First-principles data

- MgIn$_{2}$SnSb$_{4}$ in I$\bar{4}$2m, tetragonal: r2SCAN+rVV10 ΔH$_{f}$ -0.2 eV/atom
- holmium aluminate perovskite: HSE06 (remark: 4f levels left out) calculated band gap 7.6 eV
- potassium disilicate (K$_{2}$Si$_{2}$O$_{5}$) in I4/m, tetragonal: HSE06 calculated band gap 5.5 eV
- SrHfTeO$_{6}$ in P312, trigonal: r2SCAN electron self-trapping energy 0.52 eV, electron polaron level below the CBM 1.96 eV, self-trapping energy E$_{ST}$ of an electron polaron on a metal or metalloid atom 0.52 eV
- Ti$_{8}$Ir$_{4}$PtAu$_{3}$Zn$_{2}$ in Cmmm, orthorhombic: r2SCAN ΔH$_{f}$ -0.7 eV/atom
- Nb$_{2}$S in C2/m, monoclinic: r2SCAN+D4 volumetric mass density 6.88 g/cm³, E$_{hull}$ (compound itself excluded from the hull) 20 meV/atom, D(E$_{F}$) 0.55 per eV per atom
- GeO2 in I41/amd, (112) surface: r2SCAN surface energy per unit area 1.2 J/m2
- Cs$_{2}$K$_{3}$Li$_{3}$BaMgNi$_{2}$As$_{4}$S$_{4}$ in P$\bar{1}$, triclinic: HSE06 calculated band gap 1.7 eV
- K$_{7}$Sc$_{15}$S$_{18}$ in R$\bar{3}$, rhombohedral: r2SCAN+rVV10 mean specific surface energy of the Wulff polyhedron 0.27 J/m2, percentage of total facet area from the dominant form in the equilibrium morphology 66 %, equilibrium crystal shape (ECS) flatness 4.04, elongation of the Wulff shape 1, sphericity Ψ of the equilibrium particle shape 0.64, 5 nm particle formation energy -1.776 eV/atom
- BaPb$_{2}$F$_{6}$ in P$\bar{3}$m1, trigonal: r2SCAN+U volumetric mass density 6.78 g/cm³, E$_{hull}$ (compound itself excluded from the hull) 6 meV/atom
- Ta5S2 in I4/mmm: r2SCAN mean specific surface energy of the Wulff polyhedron 0.34 J/m2, percentage of total facet area from the dominant form in the equilibrium morphology 87 %, equilibrium crystal shape (ECS) flatness 13.59, elongation of the Wulff shape 1, sphericity Ψ of the equilibrium particle shape 0.38
- calcium selenide (CaSe) in R$\bar{3}$m, rhombohedral: r2SCAN volumetric mass density 3.74 g/cm³, E$_{hull}$ (compound itself excluded from the hull) 62 meV/atom, cohesive energy per atom 4.57 eV/atom; vs measured: CaSe (Fm-3m): density 3.82 g/cm³, cohesive energy 776 kJ/mol (heats of formation)